OsAsSe (space group No. 14) by HSE06 -> volume 18 Å^3/atom
AgI3 (space group No. 166), external pressure of 6 GPa by MS0 -> volume 32 Å^3/atom
HfCuPb (space group Pnma) by MACE-MPA-0 (machine-learned potential) (remark: doubtful: it relaxed to a cell whose proportions differ from the given one's by over 8%) -> volume 20 Å^3/atom
BiGaSe2Te (space group No. 160), external pressure of 8 GPa by rev-vdW-DF2 -> volume 23 Å^3/atom